DFT results

## RbAgMg$_2$Sb$_2$ [P4mm, no. 99]
revTPSS results
electronic density of states near the Fermi level (within about 0.4 eV): 0.190 states/eV per atom

## YAlWO$_6$ [P312, no. 149]
HSE06+BSE results
ground-state direct-exciton binding energy: 0.998 eV
photon energy of the first optically allowed exciton resonance: 3.795 eV
BSE refractive index at 589 nm: 2.214

## CuGaTeS [Cc]
PET-MAD-S 1.6 (machine-learned potential) results
incompressibility: 64 GPa

## cubic perovskite BaNbO$_3$ [Pm$\bar{3}$m, no. 221]
rSCAN results
electronic density of states near the Fermi level (within about 0.4 eV): 0.254 states/eV per atom

## Zn$_2$CuAl [Cmmm, no. 65]
r2SCAN+SOC results
E$_f$: 0.0 eV/atom

## Ti4VC4 [I4/m]
PBEsol results
electronic density of states near the Fermi level (within about 0.2 eV): 0.533 states/eV per atom
Voigt–Reuss–Hill shear modulus: 157.1 GPa
Young's modulus (Voigt–Reuss–Hill average): 381.9 GPa
elastic stiffness c11: 454.4 GPa
elastic stiffness c12: 94.89 GPa
elastic stiffness c13: 109.5 GPa

## Ta$_3$PtN [Pm$\bar{3}$m, no. 221]
rVV10 results
remark: without LO-TO splitting
highest phonon wavenumber at q = 0 (without LO–TO splitting): 622 cm^-1

## CaAgSeCl [R-3m], -1.5% biaxial strain in the (0001) plane
HSE06+D3 results
remark: without LO-TO splitting
highest phonon wavenumber at q = 0 (without LO–TO splitting): 268 cm^-1